- NbV2Al (Fm-3m): r²SCAN energy above hull 0.0 meV/atom, cohesive energy 5.18 eV/atom, density 5.94 g/cm³
- Sr2Pd3Sn2 (C2/m): r²SCAN width of hyperbolic range 0.12 eV, mean interband ε2 from 800 to 2500 nm 30
- Ag3RhF6 (C2/m, #12): HSE calculated band gap 2.68 eV
- Rh3Cu5 (R-3m, #166): r²SCAN nearest neighbours (Cu–Cu) 2.60 Å, nearest neighbours (Rh–Cu) 2.60 Å
- Pd4CuSn (C2/m, #12): r²SCAN interband ε2 (0.5 eV) 48, interband ε2 (0.75 eV) 30, interband ε2 (1 eV) 25, interband ε2 (1.25 eV) 22, interband ε2 (1.5 eV) 19, interband ε2 (2 eV) 14
- NH6AsO4 (ammonium dihydrogen arsenate) (I-42d, #122): r²SCAN electron density of states mass 0.53 m_e, effective density of conduction states at 300 K 9.7e+18 per cm³, distance to the next conduction band 2.32 eV, hole mass 12 m_e, hole density of states mass 19 m_e, effective density of valence states at 300 K 2e+21 per cm³
- La3CBr5 (P-1, #2): r2SCAN+rVV10 electrons per atom (filled shells, Br 4p) 5.3, band centre from the valence band top (filled shells, Br 4p) -5.06 eV
- glaserite-type K3HoV2O8: r²SCAN mean Bader basin volume (K) 19.5 Å³, mean Bader basin volume (Ho) 13.0 Å³, mean Bader basin volume (V) 7.5 Å³, mean Bader basin volume (O) 17.5 Å³